Within ωB97M-V/C-PCM//B3LYP-D4, the reaction of OH⁻ with Ge(OSiH3)3-SiH3 in water, breaking the Ge–Si bond (cluster model of native-oxide-covered SiGe) (associative pathway, 3 additional explicit waters, etchant concentration 1 mol/L) (remark: this method missed its lab check) is found to have a G(reactant complex) − G(separated reactants) at 25 °C of 44.7 kJ mol⁻¹, a ΔG for forming the first intermediate, an adduct, from the separate reactants at 25 °C of -16.5 kJ mol⁻¹, a ΔG(isolated reactants → transition state 2) for cleavage of the Ge–Si bond at 25 °C of 84.0 kJ mol⁻¹, a free energy of intermediate 2, with the bond cleaved and a new group on the centre, relative to the isolated reactants at 25 °C of 84.2 kJ mol⁻¹, a TS3 free energy referenced to the free reactants (H transfer, 25 °C) of 85.1 kJ mol⁻¹ and a Gibbs energy ΔG of the post-reactive complex relative to the reactants at infinite separation (25 °C) of -60.2 kJ mol⁻¹.
Within HSE06 on r²SCAN+rVV10 geometries, lutetium-doped wurtzite Al0.83Sc0.17N (8.33% of cation sites) (zero external stress, single Al36Sc8Lu4N48 SQS cell, lowest-lying free (unconstrained) switching path found, 48-f.u. cell) is found to have a calculated E_gap (at the transition state) of 4.16 eV.
Within a mean-field microkinetic model on r²SCAN+rVV10//rev-vdW-DF2 (worse than guessing on published processes), the Ru3(CO)12/SiH2I2 thermal ALD process for RuSi on Ru/Si-terminated RuSi(110) (CsCl structure) (doses: 10 Pa for 2 s then 100 Pa for 10 s, with 5 s purges) (remark: this model missed its lab check; growth from the precursor alone may be false; the model has no sink for the precursor's carbon, so any that stays limits growth; some by-products' volatility is assumed; unlimited, CVD-like growth from an endless supply of gas, off the film's composition, with solid C favoured) is found to have a net per-cycle Ru growth at 200 °C of 110 atoms/nm², a net per-cycle Si growth at 200 °C of 160 atoms/nm², a net per-cycle Ru growth at 300 °C of 17000 atoms/nm², a net per-cycle Si growth at 300 °C of 25000 atoms/nm², a net per-cycle Ru growth at 400 °C of 220000 atoms/nm² and a net per-cycle Si growth at 400 °C of 330000 atoms/nm².
SF6 adsorbed on α-cristobalite SiO2(101) with 2.4 OSiMe3 and 2.4 OH per nm² (coverage 0.61 per nm², intact) was studied in RPBE-D3//r²SCAN+rVV10 (remark: not checked against measurements; one of several forms of this termination), where its adsorption energy (negative if bound) equals -0.19 eV.
gaseous cyclo[C(CH2CH3)CH2CH2CH2CH] (10 Pa in 100 Pa of N2) was studied in unimolecular rate theory on r²SCAN-D4//PBE0-D3(BJ) (remark: the same calculation in ωB97M-V missed its lab check on main-group rates; faster routes may be missing), where its log10 of an upper bound on the total one-step unimolecular decomposition rate in s⁻¹ at 100 °C equals -18.4, its log10 of an upper bound on the total one-step unimolecular decomposition rate in s⁻¹ at 200 °C equals -11.1, its log10 of an upper bound on the total one-step unimolecular decomposition rate in s⁻¹ at 300 °C equals -5.9, its log10 of an upper bound on the total one-step unimolecular decomposition rate in s⁻¹ at 400 °C equals -2.2 and its temperature for an upper-limit total one-step unimolecular decomposition rate of 0.01 s⁻¹ equals 405 °C.
the aqueous cleavage of the Si-N bond of Si(NHSiH3)2(NH2)-NHSiH3 (a cluster model of silicon nitride) by water (3 further explicit waters, in pure water, associative path) was studied in ωB97M-V/C-PCM//B3LYP-D4 (remark: this method missed its lab check; the change with temperature is unreliable; ωB97M-V's Si-N barriers are far below those from measured etch rates), where its log10 of the pseudo-first-order Eyring rate constant per bond in s⁻¹ at 80 °C in pure water equals -2.0 and its log10 of the pseudo-first-order Eyring rate constant per bond in s⁻¹ at 160 °C in pure water equals -1.0.
Within r²SCAN ΔSCF, interstitial Mo in α-Al2O3 (R-3c) (charge 0, atom: O with 4 Al at 1.85 to 2.16 Å and 1 Mo at 2.19 Å, 2.2 Å from the defect) (remark: such values missed their lab check) is found to have a ΔBE(O 1s) vs. defect-free bulk of -0.36 eV, an initial-state component of the oxygen 1s XPS chemical shift, referenced to the defect-free host of 0.06 eV and a ΔE_B(O 1s) due to final-state effects (vs. the pristine host) of -0.42 eV.
A surface Ru atom (bonded to 6 Al and 4 Ru, and to C of the adsorbate; 0.1 Å above the adsorbate-free surface's top heavy atom) beside reacted COS (split into CO (on Ru) and S (on Al and Ru)) on bare (110) face of RuAl (surface coverage 1.00 nm⁻²) was studied in RPBE ΔSCF on r²SCAN+rVV10 geometries (remark: its lab check passed, but had no case like this; other products may be lower), where its ruthenium 3d5/2 core-electron binding energy shift (ΔCEBE) from the same level in the substrate equals 0.57 eV.
The reaction Si-O + HF → Si-F + H-O of one molecule with one Si-O bond in amorphous SiOCN with 11% H (modelled as Si40O40N18C10H14) (lowest found in a search over such bonds) was studied in PBE0-D3(BJ) on r²SCAN+rVV10 geometries (remark: the same calculation in r2SCAN+rVV10 missed its lab check on reaction energies; the glass is a bond-switching model), where its product-state energy with the free molecule plus empty glass as the zero of energy (negative = more stable) equals -1.26 eV.
Er on In's site in cubic In2O3 (C2-symmetric In site, neutral) was studied in DFT-PBEsol, where its on-site force constant of Er along the softest direction equals 14.4 eV/Å², its intermediate principal value of the onsite force-constant tensor Φ_ii of the erbium atom equals 16.9 eV/Å² and its Er self-force constant along the stiffest principal axis equals 17.9 eV/Å².
Within harmonic transition-state theory on optB88-vdW//rev-vdW-DF2, the reaction Ru(CH2CHCHCH2)(PhEt)* → Ru(cyclo[C(CH2CH2)CHCHCHCHCH])(CH2CHCHCH2)* + H* on Ru(10-15) (PhEt: ethylbenzene) (remark: the same calculation in rev-vdW-DF2 missed its lab check on barriers; DFT didn't follow the whole path; further bonds break past the saddle) is found to have a log10 of the forward rate coefficient in s⁻¹ at 200 °C of 4.0, a log10 of the forward rate coefficient in s⁻¹ at 300 °C of 5.3, a log10 of the forward rate coefficient in s⁻¹ at 400 °C of 6.3 and a log10 of the reactive uptake coefficient per gas-surface collision at T = 300 °C of 0.0.
Within ωB97X-D3(BJ), gaseous CCl4⁺ (doublet, in loosely held pieces, cation of: carbon tetrachloride) is found to have a smallest C–Cl separation of 1.639 Å.
Within PBE0-D3(BJ)/SMD//B3LYP-D4, the aqueous cleavage of the Ge-O bond of GeH2(SiH3)-OH (a cluster model of SiGe) by HF with H3O⁺ (3 further explicit waters, etchant at 1 mol/L, its parts already together, associative path) (remark: this method missed its lab check; no saddle was found, so a constrained structure stands in for it) is found to have a first transition-state free energy with respect to infinitely separated reactants (germanium–fluorine bond formation and hydrogen transfer, 25 °C) of 30.0 kJ mol⁻¹ and a ΔG(isolated reactants → transition state 2) for cleavage of the Ge–O bond at 25 °C of 18.9 kJ mol⁻¹.
Mg substituting for one Co atom at a depth of 0.2 Å in Al/Co-terminated CoAl(110) (structural relaxation displaces magnesium from the site) was studied in rev-vdW-DF2 (remark: this method missed its lab check on pure metals), where its ΔE for host + Mg(s) → host with Mg replacing one Co + Co(s, ferromagnetic) equals -0.12 eV and its seg. energy (ref. like site at depth 4.1 Å, negative favors this site) equals -2.53 eV.
the first transition state in the aqueous cleavage of the Si-H bond of Si(SiH3)3-H (a cluster model of silicon) by OH⁻ (3 further explicit waters, etchant at 1 mol/L, associative path; at this point: Si-O forms) was studied in B3LYP-D4/C-PCM, where its Si(central)–H(leaving) bond length equals 1.555 Å, its imag. freq. (abs. value) equals 91 1/cm, its internuclear distance of the nascent Si–O bond equals 2.176 Å and its bond angle between the attacking and departing groups equals 178 deg.
Within r²SCAN+rVV10//rev-vdW-DF2, the Si-terminated HfSi(210) slab (bulk axes b < c < a) with adsorbed cyclic C(CH3)(SiH)CHCHCHCH (remark: the same calculation in rev-vdW-DF2 missed its lab check) is found to have a ΔE_form with CH4, SiH4 and H2 gases as the energy reference of 6.06 eV.
One H2O molecule in a-Si:H (10% H, H12Si108 cell) (at one cell's bottleneck, in a ring of 10 Si atoms, centred 1.96 Å from the nearest atom of the undisturbed glass, closest contact O to Si 1.94 Å, at the transition state) was studied in r²SCAN+rVV10 (remark: a learned potential made the glass; bonds of the glass change; for the intact gas, which may also react with the glass; the gas is partly an ion, which semilocal DFT favours; a lower path may be missing), where its 7th highest harmonic normal-mode frequency of the gas species with the glass network fixed equals 350 1/cm and its 8th highest harmonic normal-mode frequency of the gas species with the glass network fixed equals 300 1/cm.
Within ωB97M(2)//PBE0-D3(BJ), the gas-phase reaction NH2Br → NH2 + Br (remark: not checked against measurements) is found to have a bond dissociation energy at 298 K (as an enthalpy) of 214.9 kJ mol⁻¹.
Within ωB97M-V/C-PCM//B3LYP-D4, the aqueous cleavage of the Si-O bond of SiF2-O in the ring SiF2O(SiH2O) (a cluster model of strained SiO2) by acid hydrolysis with H3O⁺ (3 further explicit waters, etchant at 1 mol/L, associative path) (remark: this method missed its lab check; the change with temperature is unreliable; rough, as its top isn't a saddle; probably too high, as the hydronium must stay beside the bond) is found to have a log10(k_Eyring/s⁻¹) per bond at 80 °C with 1 mol/L etchant of 5.7 and a log10(k_Eyring/s⁻¹) per bond at 160 °C with 1 mol/L etchant of 5.5.
Within rev-vdW-DF2, N2* dissociation to 2 N* on Mo(110) is found to have a transition-state N–N bond length for the bond being broken of 1.82 Å, a magnitude of the TS imaginary frequency with the slab atoms held fixed of 495 1/cm, a transition-state net Bader charge of the adsorbate of -1.79 e and a ZPE correction to the forward barrier of -0.05 eV.
Within DD-r²SCAN, a Ta_Ga center in GaN (total magnetization (μB): 0 for q = +2, 1 for q = +1) is found to have a trap level E_t − E_v (+2/+1) of 3.16 eV and a trap depth E_c − E_t (+2/+1) of 0.53 eV.
Within r²SCAN ΔSCF on r²SCAN+rVV10 geometries, a surface Al atom (bonded to 6 Ni and 2 Al, and to N of the adsorbate; 0.2 Å above the adsorbate-free surface's top heavy atom) beside intact adsorbed MeNH2 on bare (110) face of NiAl (surface coverage 1.08 nm⁻²) (remark: its lab check passed, but had no case like this) is found to have an aluminum 2p3/2 core-electron binding energy shift (ΔCEBE) from the same level in the substrate of 0.31 eV, an Al 2p3/2 core-level shift excluding final-state screening, relative to the same line of the substrate of 0.40 eV and a screening component of the substrate-referenced aluminum 2p3/2 binding-energy shift of -0.09 eV.
Within CCSD(T)//ωB97X-D3(BJ), the gas-phase dissociation MgF(OH) → MgF + OH (remark: not checked against measurements) is found to have an energy required to break the bond at T = 0 K of 4.71 eV.
rutile TiO2 with 1 Ti replaced by Ga and 1 interstitial hydrogen in a supercell of 16 formula units (lowest-energy arrangement identified, unstressed, P1, a ≤ b in the ideal rutile setting, single-domain constant-strain response at 0 K) was studied in DFT (LDA) (remark: the same calculation in r2SCAN+rVV10 missed its lab check; the rutile cell can't hold a distortion that may lower it; undoped rutile TiO2 comes out much too soft), where its c-axis large-signal dielectric constant κ for a ±1 MV/cm field swing equals 199, its ΔP_c at 1 MV/cm (E ∥ c, stiffer sense) equals 17.47 μC/cm2, its stored energy density at 1 MV/cm along c (stiffer field polarity) equals 8.14 J/cm³, its P_ind (1 MV/cm, c axis, softer polarity) equals 17.54 μC/cm2 and its stored energy density W at E = 1 MV/cm (E ∥ c, softer sense) equals 8.20 J/cm³.